Calculated properties

gas-phase dissociation Cu(acac)(C2H4) → Cu(C2H4) + acac, acac: acetylacetonato; B2GP-PLYP-D3(BJ)//ωB97X-D3(BJ) (remark: not checked against measurements); bond dissociation energy D_0: 5.02 eV
gas-phase dissociation InMe(NHMe) → InMe + NHMe; CCSD(T)//ωB97X-D3(BJ) (remark: not checked against measurements); bond dissociation energy D_0: 1.31 eV
the gas-phase dissociation Nb(NtBu)(OH)3 → Nb(OH)3 + NtBu; PBE0-D3(BJ)//ωB97X-D3(BJ) (remark: not checked against measurements; a ground state's spin is unsure); bond dissociation energy D_0: 5.73 eV
gas-phase dissociation BMe(OMe) → B(OMe) + CH3; PBE0-D3(BJ)//ωB97X-D3(BJ) (remark: not checked against measurements); bond dissociation energy D_0: 2.61 eV
homolytic cleavage of the Cr–O bond in gaseous CrO; r2SCAN-D4//ωB97X-D3(BJ) (remark: not checked against measurements); bond dissociation energy D_0: 4.67 eV
the gas-phase dissociation LaI3 → LaI2 + I; B2GP-PLYP-D3(BJ)//ωB97X-D3(BJ) (remark: not checked against measurements); bond dissociation energy D_0: 3.86 eV
bond scission in a free ZrH3(SH) molecule to form ZrH3 and SH; B2GP-PLYP-D3(BJ)//ωB97X-D3(BJ) (remark: not checked against measurements); bond dissociation energy D_0: 4.07 eV
gas-phase dissociation 4-MeOC6H4NH2 → C7H7O (SMILES COc1cc[c]cc1) + NH2, parent molecule: 4-methoxyaniline; B2GP-PLYP-D3(BJ)//ωB97X-D3(BJ) (remark: not checked against measurements); bond dissociation energy D_0: 4.41 eV
bond scission in a free RhO(OH) molecule to form RhO and OH; PBE0-D3(BJ)//ωB97X-D3(BJ) (remark: not checked against measurements); bond dissociation energy D_0: 3.04 eV
reaction CHBr3(g) → CHBr2(g) + Br(g); CCSD(T)//ωB97X-D3(BJ) (remark: not checked against measurements); bond dissociation energy D_0: 2.52 eV
gas-phase dissociation Co(CO)(NO)(SMe2) → Co(CO)(SMe2) + NO; r2SCAN-D4//ωB97X-D3(BJ) (remark: not checked against measurements); bond dissociation energy D_0: 2.50 eV
the gas-phase dissociation SbBr3 → SbBr2 + Br; PBE0-D3(BJ)//ωB97X-D3(BJ) (remark: not checked against measurements); bond dissociation energy D_0: 2.77 eV